Crystal & Case & Functional & Remark & ¹⁷O NMR quadrupolar coupling parameter C_Q [MHz] & Asymmetry ηQ of the quadrupole coupling tensor \\
\hline
a-InGaZnO4 obtained at a quenching rate of 270 K ps⁻¹ & O atom (bonded to 2 Ga and 1 Zn; 3.91 Å from the defect) at an O vacancy (charge +2; the missing O was bonded to 2 Ga and 1 Zn; nearest metals Ga at 2.1 Å, Ga at 2.7 Å, Zn at 2.7 Å, Ga at 3.4 Å and Zn at 3.9 Å) & r2SCAN & such values missed their lab check; a learned potential made the glass & 5.26 & 0.07 \\